Crystal & Space group & Case & Theory & Remark & Result \\
\hline
Ag$_2$Te$_2$Se & P$\bar{1}$ & S on the Te site (STe), 1 in 14 & GGA-PBEsol & - & density of states within about 0.4 eV of the Fermi level 0.498 states/eV per atom \\
CeTeCl & - & (001) slab, about 8 Å thick, with O for the outermost Te & GGA-PBEsol & - & density of states within about 0.2 eV of the Fermi level 2.619 states/eV per atom; spin polarisation near the Fermi level 100 %; largest spin moment on one atom 1.054 μB \\
ordered Cd$_{0.5}$Hg$_{0.5}$S & I$\bar{4}$2d & - & GW (G₀W₀@r2SCAN) & - & computed widest gap near the Fermi level 0.690 eV; computed gap between filled and empty levels 0.690 eV \\
laurionite-type BaHOCl & - & neutral O-site vacancy (VO), 32-atom cell & r²SCAN & - & mean outward shift of the defect site's first shell of neighbours -1.053 Å; largest shift of a host atom 1.064 Å \\
PdSeS & P3m1 & - & r2SCAN+D3(BJ) & - & density of states within about 0.4 eV of the Fermi level 0.335 states/eV per atom; energy of mixing from PdSe2 and PdS2 in the P-3m1 structure 5.109 meV/atom \\
NbNiSn & P6$_3$/mmc & neutral Sn-site vacancy (VSn), 36-atom cell & r2SCAN+rVV10 & - & density of states within about 0.4 eV of the Fermi level 0.781 states/eV per atom \\
CaRhCoP$_2$ & I$\bar{4}$m2 & neutral Rh antisite on the Co site (RhCo), 25-atom cell, from the pure elements & r2SCAN+rVV10 & doubtful: it includes the strain energy of another functional's geometry & defect formation energy -0.70 eV \\
La$_2$ZnN$_2$ & I4/mmm & O on the N site (ON), 1 in 10 & GGA-PBEsol & - & substitution energy -3.01 eV \\
Cd$_2$Hg$_2$ZnS$_5$ & I$\bar{4}$m2 & - & SevenNet-l3i5+D3(BJ) (machine-learned potential) & without LO-TO splitting & top optical phonon 288 cm-1 \\
L12 Pt$_3$In & - & Nb on the In site (NbIn), 1 in 8 & r²SCAN & - & lattice constant a 4.008 Å; mean distance from the doped site to its 12 nearest neighbours 2.782 Å; change in volume per atom -0.455 % \\
ScMnAsO & P4/nmm & neutral Sc self-interstitial (Sc$_\text{i}$), 32-atom cell & HISS & doubtful & net spin moment of the cell 36.69 μB \\
MgLaPt$_4$Al$_2$ & R$\bar{3}$m & neutral La antisite on the Mg site (LaMg), 32-atom cell, from the pure elements & r²SCAN & - & defect formation energy 2.52 eV \\